{"compound": "TcHfLa2O7", "space_group": "C2221", "method": "r²SCAN", "crystal density [g/cc]": 7.03, "energy above the lowest-energy combination of other phases [meV per atom]": 201, "atomisation energy per atom [eV atom⁻¹]": 6.73}
{"compound": "NaBiO2", "space_group": "R-3m", "method": "r2SCAN+rVV10", "magnetization M [μ_B/atom]": 0.00}